Simulation summary

NTa (P-62m), ε-phase, shear on the (01-10) plane in the [0001] direction, all other stresses relaxed
functional: DFT-PBEsol
true shear stress (at 1.4% shear strain): 2.84 GPa
true shear stress (at 3.5% shear strain): 7.07 GPa
true shear stress (at 7% shear strain): 13.8 GPa
true shear stress (at 10.5% shear strain): 19.8 GPa
true shear stress (at 14% shear strain): 24.8 GPa
true shear stress (at 17.5% shear strain): 28.6 GPa

[Ge(OH)6]2- + C2H4O3 = [Ge(C2H2O3)(OH)4]2- + 2 H2O (aqueous), ligand, in any protonation state: glycolate
functional: ωB97M-V/C-PCM//B3LYP-D4 with no outer waters
remark: not checked against measurements, and ωB97M-V/SMD's mean absolute error on binding constants is 9.3 log units
log10 of the equilibrium constant at 25 °C: 17.8

c-BN, vacancy on the boron sublattice, spin state with total moment 3 μB for defect charge 0 and 2 μB for defect charge -1
functional: HISS + one-dimensional multiphonon theory with HSE06 coupling
remark: the carrier changes its orbital on the way; other routes probably dominate; such values missed their lab check badly, and real capture can be far faster
direct multiphonon capture cross-section at 300 K (hole capture at charge -1): 4.6e-21 cm²

amorphous indium gallium oxide with an atomic In:Ga ratio of 2:1, O atom (bonded to 3 In and 1 Ga; 3.74 Å from the defect) at an O vacancy (charge +2; the missing O was bonded to 1 In and 2 Ga; nearest metals Ga at 2.6 Å, In at 2.7 Å, In at 2.9 Å, Ga at 2.9 Å and Ga at 3.5 Å)
functional: DFT (r2SCAN)
remark: such values missed their lab check; a learned potential made the glass; includes a lasting rearrangement of the glass
quadrupole coupling C_Q of ¹⁷O: 1.96 MHz
field-gradient asymmetry η: 0.85

inward transport of atomic chlorine at the silicon-terminated (111) facet of TiSi2 in the C54 structure, axes a < b < c, 1.5 Cl atoms/nm², from its most stable site on the surface to that 2.15 to 4.3 Å deep
functional: r2SCAN+rVV10 + harmonic transition-state theory on rescaled rev-vdW-DF2 geometries and vibrations
remark: not checked against measurements; the clean surface is partly reconstructed; the saddle leads to a state with a displaced host atom
log10 of the rate constant in s⁻¹ (200 °C): -44.1
log10 of the rate constant in s⁻¹ (300 °C): -34.3
log10 of the rate constant in s⁻¹ (400 °C): -27.4

amorphous gallium zinc oxide with an atomic Ga:Zn ratio of 5:1, Ga atom (bonded to 5 O; 3.98 Å from the defect) at an O vacancy (charge +2; the missing O was bonded to 2 Ga and 1 Zn; nearest metals Zn at 2.2 Å, Ga at 2.4 Å, Ga at 2.9 Å, Zn at 3.3 Å and Ga at 3.3 Å)
functional: HSE06 on r2SCAN geometries
remark: such values missed their lab check; a learned potential made the glass; includes a lasting rearrangement of the glass
quadrupole coupling C_Q of ⁷¹Ga: 7.6 MHz

Si(100)-(2×1) with every dimer capped by one OH and one H, the OH groups aligned on one side of the row, Ni atom (in C10H10Ni; bonded to 8 C) of reacted NiCp2 (inserted into a surface Si-Si bond), surface coverage 0.85 nm⁻²
functional: r2SCAN on r2SCAN+rVV10 geometries
remark: the surface is metastable, as it has a lower form; other products may be lower
Bader charge of Ni (ground state): 0.57 e
Bader charge of Ni (with the core hole, counting its charge): 0.63 e
adsorbate's gain of Bader electrons with the core hole (which overstates the charge transfer): 0.29

hydroxylated wurtzite ZnO(0001) with a bridging OH density of 5.6 × 10¹⁴ cm⁻², C atom (bonded to O and 2 C) of intact adsorbed acetylacetone (enol), surface coverage 0.92 nm⁻²
functional: r2SCAN ΔSCF on r2SCAN+rVV10 geometries
remark: not checked against measurements; the slab has an unscreened polarization field; at best metastable, as a reacted form is lower; a bond of the surface opens; less sure, as electrons probably drifted into a level that the hole pulls down
core-level C 1s binding-energy shift (relative to C bonded to O and 2 C in gaseous Hacac, 1.25, 1.43 and 1.50 Å from its heavy neighbours): -3.00 eV
final-state (screening) part of the C 1s shift (relative to C bonded to O and 2 C in gaseous Hacac, 1.25, 1.43 and 1.50 Å from its heavy neighbours): -1.86 eV

Ga2O3 bulk (C2/m), etch reaction 1/2 Ga2O3(s) + 3 iPrOH(g) → Ga(OiPr)3(g) + 1.5 H2O(g)
functional: ωB97M-V//r2SCAN+rVV10
remark: only r2SCAN+rVV10 has a lab check's verdict
overall reaction energy per atom removed: 1.89 eV

argutite (GeO2), substitutional copper impurity at the germanium site, charge 0, spin 3/2, about Cs symmetry, nucleus: O with 3 Ge at 1.87 to 1.93 Å, 4.44 Å from the atom with the most spin, mean of 2 alike
functional: hybrid DFT (HSE06)
principal ¹⁷O hyperfine value (smallest in size): 0.72 MHz
principal ¹⁷O hyperfine value (middle in size): 0.83 MHz
principal ¹⁷O hyperfine value (largest in size): -4.57 MHz
core-polarization part of the isotropic ¹⁷O hyperfine coupling: 1.30 MHz

Co(CO)4* → Co(CO)3* + CO* step on a mixed Co/Si-terminated CoSi(100) slab carrying 3.4 co-adsorbed CO per nm² beforehand, supercell area of 1.17 nm²
functional: r2SCAN+rVV10//rev-vdW-DF2
remark: the same calculation in rev-vdW-DF2 missed its lab check on clean surfaces' barriers; only an estimate, as no saddle converged; the slab's lower magnetic state isn't used; the clean surface's value is doubtful
energy of the transition state less that on the clean surface, both relative to the gas: 0.26 eV

amorphous In-Ga-Zn oxide (In:Ga:Zn = 5:1:6), O atom (bonded to 2 In and 2 Zn; 2.83 Å from the defect) at an O vacancy (charge 0; the missing O was bonded to 4 Zn; nearest metals Zn at 1.5 Å, Zn at 1.6 Å, Zn at 1.7 Å, Zn at 2.9 Å and Zn at 3.2 Å)
functional: DFT (r2SCAN)
remark: not checked against measurements; a learned potential made the glass; with the core hole its sign may differ
initial-state O 1s binding-energy shift (relative to its element's mean in the defect-free film): 0.02 eV
initial-state O 1s binding-energy shift (relative to the same atom without the defect): -0.01 eV

interstitial H in amorphous In-Ga-Zn oxide (In:Ga:Zn = 1:2:1), 171-atom sample no. 2
functional: r2SCAN + transition-state theory
remark: a learned potential made the glass; the activation energy is too high, to judge by measurements
log10 of the defect's diffusivity in cm²/s (charge +1, at 100 °C): -19.8
log10 of the defect's diffusivity in cm²/s (charge +1, at 200 °C): -16.0

(0001)-oriented α-Al2O3 with a hydroxylated surface, 15.3 bridge-bonded OH per nm², reaction O-H* + O-SiH(NMe2)2* → (O)2SiH(NMe2)* + HNMe2 (later ligand exchange; following O-H* + SiH(NMe2)3 → O-SiH(NMe2)2* + HNMe2; the grafted Si is bonded to one O of the surface), 1.37 nm² supercell
functional: transition-state theory on RPBE//r2SCAN+rVV10
remark: r2SCAN+rVV10 missed its lab check on barriers; a higher saddle may lie on the way; a lower path may exist
log10 of the rate constant of crossing the barrier in s⁻¹ (100 °C): 0.5
log10 of the rate constant of crossing the barrier in s⁻¹ (200 °C): 3.0
log10 of the rate constant of crossing the barrier in s⁻¹ (300 °C): 4.6
log10 of the rate constant of crossing the barrier in s⁻¹ (400 °C): 5.7

hydroxylated MgO(111) with 1.1 of its 13.1 bridging OH groups per nm² replaced by Br, reaction OH(surface) + 1/2 Br2(g) → Br(surface) + 1/2 O2(g) + 1/2 H2(g), 0.92 nm² supercell
functional: HSE06//r2SCAN+rVV10
remark: not checked against measurements
mean reaction energy (from zero up to this coverage): 1.64 eV

O interstitial near the interfaces of a HfO2/SiO2/Si(001) gate stack, 0.6 Å deep in the Si from interface 1, upper Si(001) surface facing SiO2, bonds to 2 Si at charge 0 vs. 2 Si at charge -2
functional: hybrid DFT (HSE06)
remark: one site in one model; its rebonding leaves an atom further out short of a bond; the defect moves or rebonds away from this site; not converged with the cell's size; its depth differs with its charge; this method missed its lab check
effective correlation energy U (charge -1): -2.32 eV

B substituting for W in amorphous Ru46W28N26, averaged over sites
functional: PBEsol on r2SCAN geometries
remark: not checked against measurements; a learned potential made the glass; only 1 site gave a value; sites were chosen for an easy hop of the host's atom
barrier to hop into a neighbouring W vacancy: 1.99 eV

MgO2Zn (Pmc21), substitutional scandium impurity at the zinc site, alloy with ordered site occupancies
functional: DD-RSH-CAM
distance from the Sc atom to its nearest neighbour, O (charge +1): 1.97 Å
displacement of the Sc atom from the lattice site (charge +1): 0.05 Å

Ta (Im-3m), interstitial beryllium (Be_i) diffusion
functional: DFT (r2SCAN)
Bader charge of Be (at the transition state): 0.16 e
magnetic moment of Be (at the transition state): 0 μB
relaxation volume (at the transition state): 12.4 Å³
shortest Be-Ta distance (at the transition state): 2.20 Å

Al2Au (Fm-3m), tin diffusion via vacancies, substitutional on the Al site, paired with V_Al
functional: DFT (r2SCAN)
remark: this method missed its lab check
activation energy of diffusion at a fixed vacancy concentration: 0.79 eV

antipolar orthorhombic (Pbca) ZrO2 with Si on 3.12% of the cation sites and Sn on 3.12% of the cation sites, stress-free, one quasi-random Zr30SiSnO64 cell
functional: r2SCAN+rVV10
remark: not checked against measurements
shortest edge of the pseudocubic cell: 5.021 Å
middle edge of the pseudocubic cell: 5.081 Å
longest edge of the pseudocubic cell: 5.239 Å

amorphous In-Ga-Zn oxide (In:Ga:Zn = 2:1:2), Ga atom (bonded to 5 O; 3.12 Å from the defect) at an O vacancy with one H 3.5 Å away (charge -1; as H on metal; the missing O was bonded to 2 In and 1 Zn; the metals nearest to the vacant site are In at 1.6 Å, Zn at 1.7 Å, Zn at 1.8 Å, In at 3.6 Å and Zn at 4.0 Å)
functional: HSE06 on r2SCAN geometries
remark: such values missed their lab check; a learned potential made the glass; metals trap two of the electrons, and in HSE06 such forms are almost never as stable as charge +1
quadrupole coupling C_Q of ⁷¹Ga: 25.9 MHz

uncovered (110) face of molybdenum, O atom (bonded to C and Ti, and to 2 Mo of the surface) of intact adsorbed Ti(OiPr)4, surface coverage 0.65 nm⁻²
functional: RPBE ΔSCF on r2SCAN+rVV10 geometries
remark: not checked against measurements
core-level O 1s binding-energy shift (relative to O bonded to C and Ti in gaseous Ti(OiPr)4, after adding the adsorbate-free surface's work function): 0.26 eV

interstitial hydrogen near the interface of an Al2O3 layer on As-terminated GaAs(001), defect 1.0 Å deep in GaAs from its bottom As-terminated (001) face (interface 2, with Al2O3), +1 state bonded to 1 As, -1 state to 1 As
functional: hybrid DFT (HSE06)
remark: one site in one model; a metastable level; this method missed its lab check
transition level above valence band of amorphous Al2O3 (0/-1): 4.25 eV
transition level below conduction band of amorphous Al2O3 (0/-1): 1.18 eV